DFT results

* Si-site vacancy in the interface region of SiO2 on a 4H-SiC(1-100) substrate, 5.6 Å into the 4H-SiC from interface 2, at a site bonded to 4 C: HISS (remark: one site in one model; the defect moves or rebonds away from this site; the same calculation in HSE06 missed its lab check) disproportionation energy U_eff for 2 D^q → D^(q+1) + D^(q−1), q = +1 0.96 eV, disproportionation energy U_eff for 2 D^q → D^(q+1) + D^(q−1), q = 0 -0.43 eV, disproportionation energy U_eff for 2 D^q → D^(q+1) + D^(q−1), q = -1 0.93 eV